Calculated properties

We ran r2SCAN on r2SCAN+rVV10 geometries on a surface Cu atom (bonded to 9 Cu, and to O of the adsorbate; 0.1 Å above the adsorbate-free surface's top heavy atom; one of 3 alike) beside the adsorbed product of the step H2O → OH* + H* (H2O dissociates at a bond to H) on adsorbate-free Cu (111) facet (coverage 1.14 per nm²) (remark: the product may have lower forms) and found that its ground-state q_Bader(Cu) is 0.19 e, its final-state Bader charge of Cu, including the core-hole charge is 0.68 e and its peak-to-peak variation of the initial-state copper 2p3/2 shift among like atoms is 0.08 eV.